crystal; case; theory; remark; Hf 4f7/2 BE (vs. E_vac of the adsorbate-free surface, one-point calibration to experiment) [eV]
hydroxylated monoclinic HfO₂(-111) surface (2.3 terminal OH/nm², 2.3 bridging OH/nm²); "surface Hf atom (bonded to 6 O, and to Cl of the adsorbate; 1.9 Å below the adsorbate-free surface's top heavy atom) beside intact adsorbed HCl, surface coverage 0.76 nm⁻²"; r2SCAN ΔSCF on r2SCAN+rVV10 geometries; "its lab check passed, but had no case like this; its calibration, in a metal, may not carry over; at best metastable, as a reacted form is lower; less sure for a transition metal in a compound"; 21.55